cobalt sulfoantimonide (CoSbS) in P213, no. 198, temperature: 600, carriers: electrons, doping: 19
functional: AMSET, without screening, in r2SCAN with spin-orbit coupling
mobility of electrons at 600 K by AMSET: 17 cm²/(V s)
Seebeck coefficient with 10¹⁹ electrons per cm³ at 600 K by AMSET: -569 μV/K
peak power factor with electrons at 600 K by AMSET: 70.9 μW/(cm K²)

SnSe in Pnma
functional: AMSET without the carriers' screening of phonons (r2SCAN's bands fitted to HSE06's, with spin-orbit coupling)
mobility of electrons at 600 K by AMSET: 136 cm²/(V s)
Seebeck coefficient with 10¹⁹ electrons per cm³ at 600 K by AMSET: -281 μV/K
mobility of electrons at 600 K by AMSET along the second-best axis: 123 cm²/(V s)
rate at which polar phonons scatter electrons in the pure crystal at 600 K: 67.0 per ps
share of polar phonons in the pure crystal's scattering of electrons at 600 K: 90 %
conductivity with 10¹⁹ electrons per cm³ at 600 K by AMSET: 194 S/cm

Cd3BeTe4 in P-43m
functional: AMSET without the carriers' screening of phonons (r2SCAN's bands fitted to HSE06's, with spin-orbit coupling)
mobility of electrons at 600 K by AMSET: 171 cm²/(V s)
Seebeck coefficient with 10¹⁹ electrons per cm³ at 600 K by AMSET: -153 μV/K
mobility of electrons at 600 K by AMSET along the second-best axis: 171 cm²/(V s)
rate at which polar phonons scatter electrons in the pure crystal at 600 K: 65.5 per ps
share of polar phonons in the pure crystal's scattering of electrons at 600 K: 95 %
conductivity with 10¹⁹ electrons per cm³ at 600 K by AMSET: 202 S/cm

CuBeGaSe3 in C2221, temperature: 600, bands: hse06, carriers: electrons, doping: 19
functional: AMSET without the carriers' screening of phonons (r2SCAN's bands fitted to HSE06's, with spin-orbit coupling)
mobility of electrons at 600 K by AMSET: 171 cm²/(V s)
mobility of electrons at 600 K by AMSET along the second-best axis: 186 cm²/(V s)
share of polar phonons in the pure crystal's scattering of electrons at 600 K: 93 %
rate at which polar phonons scatter electrons in the pure crystal at 600 K: 44.1 per ps
mobility with 10¹⁹ electrons per cm³ at 600 K by AMSET: 104 cm²/(V s)
conductivity with 10¹⁹ electrons per cm³ at 600 K by AMSET: 167 S/cm

ottemannite ditin trisulfide
functional: AMSET without the carriers' screening of phonons (r2SCAN's bands fitted to HSE06's, with spin-orbit coupling)
mobility of electrons at 600 K by AMSET: 13 cm²/(V s)
peak power factor with electrons at 600 K by AMSET: 16.3 μW/(cm K²)
Seebeck coefficient with 10¹⁹ electrons per cm³ at 600 K by AMSET: -463 μV/K
peak figure of merit with electrons at 600 K for an assumed lattice: 0.71
mobility of electrons at 600 K by AMSET along the second-best axis: 14 cm²/(V s)
rate at which polar phonons scatter electrons in the pure crystal at 600 K: 224.2 per ps

CaIr2P2 (calcium iridium phosphide) in P3221, no. 154
functional: AMSET without the carriers' screening of phonons (r2SCAN's bands fitted to HSE06's, with spin-orbit coupling)
mobility of electrons at 600 K by AMSET: 30 cm²/(V s)
peak power factor with electrons at 600 K by AMSET: 74.2 μW/(cm K²)
Seebeck coefficient with 10¹⁹ electrons per cm³ at 600 K by AMSET: -493 μV/K
peak figure of merit with electrons at 600 K for an assumed lattice: 1.65
mobility of electrons at 600 K by AMSET along the second-best axis: 29 cm²/(V s)
rate at which polar phonons scatter electrons in the pure crystal at 600 K: 43.4 per ps

β-gallium(II) telluride
functional: AMSET without the carriers' screening of phonons (r2SCAN's bands fitted to HSE06's, with spin-orbit coupling)
mobility of electrons at 600 K by AMSET: 154 cm²/(V s)
peak power factor with electrons at 600 K by AMSET: 28.5 μW/(cm K²)
Seebeck coefficient with 10¹⁹ electrons per cm³ at 600 K by AMSET: -320 μV/K
peak figure of merit with electrons at 600 K for an assumed lattice: 1.00
mobility of electrons at 600 K by AMSET along the second-best axis: 156 cm²/(V s)
rate at which polar phonons scatter electrons in the pure crystal at 600 K: 38.9 per ps

stannite Cu2HgGeS4 in I-42m, no. 121
functional: AMSET without the carriers' screening of phonons (r2SCAN's bands fitted to HSE06's, with spin-orbit coupling)
mobility of electrons at 600 K by AMSET: 148 cm²/(V s)
peak power factor with electrons at 600 K by AMSET: 5.8 μW/(cm K²)
Seebeck coefficient with 10¹⁹ electrons per cm³ at 600 K by AMSET: -173 μV/K
peak figure of merit with electrons at 600 K for an assumed lattice: 0.28
mobility of electrons at 600 K by AMSET along the second-best axis: 148 cm²/(V s)
rate at which polar phonons scatter electrons in the pure crystal at 600 K: 60.3 per ps

In2TeSe4 in I4/m, no. 87
functional: AMSET without the carriers' screening of phonons (r2SCAN's bands fitted to HSE06's, with spin-orbit coupling)
mobility of electrons at 600 K by AMSET: 51 cm²/(V s)
peak power factor with electrons at 600 K by AMSET: 11.3 μW/(cm K²)
Seebeck coefficient with 10¹⁹ electrons per cm³ at 600 K by AMSET: -309 μV/K
peak figure of merit with electrons at 600 K for an assumed lattice: 0.50
mobility of electrons at 600 K by AMSET along the second-best axis: 52 cm²/(V s)
rate at which polar phonons scatter electrons in the pure crystal at 600 K: 126.0 per ps

ScAlCO in P63mc, no. 186
functional: AMSET without the carriers' screening of phonons (r2SCAN's bands fitted to HSE06's, with spin-orbit coupling)
mobility of electrons at 600 K by AMSET: 23 cm²/(V s)
peak power factor with electrons at 600 K by AMSET: 19.3 μW/(cm K²)
Seebeck coefficient with 10¹⁹ electrons per cm³ at 600 K by AMSET: -423 μV/K
peak figure of merit with electrons at 600 K for an assumed lattice: 0.69
mobility of electrons at 600 K by AMSET along the second-best axis: 31 cm²/(V s)
rate at which polar phonons scatter electrons in the pure crystal at 600 K: 116.8 per ps

Nb-Co-Sn compound NbCoSn in F-43m, no. 216
functional: AMSET without the carriers' screening of phonons (r2SCAN's bands fitted to HSE06's, with spin-orbit coupling)
mobility of electrons at 600 K by AMSET: 30 cm²/(V s)
peak power factor with electrons at 600 K by AMSET: 56.9 μW/(cm K²)
Seebeck coefficient with 10¹⁹ electrons per cm³ at 600 K by AMSET: -474 μV/K
peak figure of merit with electrons at 600 K for an assumed lattice: 1.33
mobility of electrons at 600 K by AMSET along the second-best axis: 30 cm²/(V s)
rate at which polar phonons scatter electrons in the pure crystal at 600 K: 52.2 per ps

Cu2MgSiS4 in Pmn21
functional: AMSET without the carriers' screening of phonons (r2SCAN's bands fitted to HSE06's, with spin-orbit coupling)
mobility of electrons at 600 K by AMSET: 54 cm²/(V s)
peak power factor with electrons at 600 K by AMSET: 9.3 μW/(cm K²)
Seebeck coefficient with 10¹⁹ electrons per cm³ at 600 K by AMSET: -289 μV/K
peak figure of merit with electrons at 600 K for an assumed lattice: 0.32
mobility of electrons at 600 K by AMSET along the second-best axis: 55 cm²/(V s)
rate at which polar phonons scatter electrons in the pure crystal at 600 K: 72.1 per ps